We ran PBEsol on In₂Au₅Ag (space group C2) (remark: doubtful: the cell and its end members may not have kept one structure) and found that its energy relative to the composition-weighted average of Ag₃In and Au₃In in their I4/mmm forms is -15.03 meV per atom.